monoclinic LaCu3Sb2 (lanthanum copper antimonide) [C2/m] (non-spin-polarized) was studied in r2SCAN+rVV10, where its density equals 7.89 g/cm³, its cohesive energy equals 4.15 eV/atom and its states at Fermi level equals 0.076 per eV per atom. Within DFT (r2SCAN), tetragonal Ti2TaN2 (titanium tantalum nitride) [P4/nmm] is found to have a density of 8.89 g/cm³, an energy above competing phases of 35 meV/atom, a cohesive energy of 6.91 eV/atom and a states at Fermi level of 0.42 per eV per atom.